When Nb<sub>2</sub>SiGeSe<sub>2</sub> (P-4m2, #115) is calculated with DFT-LDA (remark: doubtful: it includes the strain energy of another functional's geometry), the mixing energy relative to NbSiSe and NbGeSe in the P4/nmm structure is 10.98 meV atom⁻¹.